Computed values

| Compound | System | Functional | Remark | Work function with the adsorbate [eV] |
|---|---|---|---|---|
| distorted cubic TaN(100) without adsorbates | intact adsorbed SiHMe3, adsorbate coverage of 0.65 per nm² | r2SCAN on r2SCAN+rVV10 geometries | the thin slab distorts; the surface is metastable, as it has a lower form; at best metastable, as a reacted form is lower | 2.71 |
| adsorbate-free W (110) facet | adsorbed product of the step CoCp2 → Co(C5H5)* + C5H5*, adsorbate coverage of 0.88 per nm² | r2SCAN on r2SCAN+rVV10 geometries | the product may have lower forms | 4.04 |
| bare Co(0001) | intact adsorbed benzotriazole, coverage 1.19 per nm² | r2SCAN on r2SCAN+rVV10 geometries | - | 3.64 |
| adsorbate-free Mo (110) facet | intact adsorbed H2Se, adsorbate coverage of 0.89 per nm² | r2SCAN on r2SCAN+rVV10 geometries | at best metastable, as a reacted form is lower | 4.07 |
| adsorbate-free Ir (111) facet | intact adsorbed AlHMe2, adsorbate coverage of 0.98 per nm² | r2SCAN on r2SCAN+rVV10 geometries | at best metastable, as a reacted form is lower | 4.92 |
| adsorbate-free Cu (111) facet | intact adsorbed dicobalt hexacarbonyl tert-butylacetylene, adsorbate coverage of 0.67 per nm² | r2SCAN on r2SCAN+rVV10 geometries | partly dissociated, with a bond stretched by over 18% | 4.98 |
| clean NiSi(010) surface (indexed in Pnma with b as the shortest axis) | intact adsorbed HfI4, adsorbate coverage of 0.89 per nm² | r2SCAN on r2SCAN+rVV10 geometries | the thin slab distorts; the surface is metastable, as it has a lower form; partly dissociated, with a bond stretched by over 18%; at best metastable, as a reacted form is lower | 4.78 |
| clean CoSi2(111) surface with Si–Co–Si trilayer termination | intact adsorbed SiI4, adsorbate coverage of 0.91 per nm² | r2SCAN on r2SCAN+rVV10 geometries | at best metastable, as a reacted form is lower | 4.62 |
| adsorbate-free Ta (110) facet | reacted XeF2 (split into Xe (with no bond to the surface) and 2 × F (on Ta)), adsorbate coverage of 0.81 per nm² | r2SCAN on r2SCAN+rVV10 geometries | other products may be lower | 4.51 |
| TiN(111), with a full layer of NH in the places of the next N | adsorbed product of the step N-Ti(C5H5)(NMe2)2* + NH3 → N-Ti(C5H5)(NH2)(NMe2)* + HNMe2 (earlier: TiCp(NMe2)3 binds at N-H and loses NMe2 as HNMe2), coverage 1.08 per nm² | r2SCAN on r2SCAN+rVV10 geometries | an idealized termination; the product may have lower forms | 2.77 |